## HfO2/SiO2/(001) Si heterostructure, O atom (bonded to 2 Si at 1.61 to 1.64 Å with an angle of 147°; 2.6 Å into the amorphous SiO2 from the Si/SiO2 interface at the channel's lower face) in a stack
HSE06 ΔSCF results
remark: atoms' shifts narrowly missed their lab check; one small model of the interface
O 1s XPS chemical shift referenced to the mean line in the interior of the amorphous SiO2 above the channel: 0.00 eV

## pristine W(110), reaction Ru(tmm)(CO)3 → Ru(tmm)(CO)2* + CO* (Ru(tmm)(CO)3 = tricarbonyl(trimethylenemethane)ruthenium) at a full inhibitor layer of acetic acid (bound by AcOH → C2H3O2* + ½ H2; 7.4 per nm²), less one molecule per cell,, cell footprint 1.48 nm²
rev-vdW-DF2//r2SCAN+rVV10 results
remark: not checked against measurements; the inhibitors move aside, over an unknown barrier
E(adsorbed products) − E(separated reactants): -0.03 eV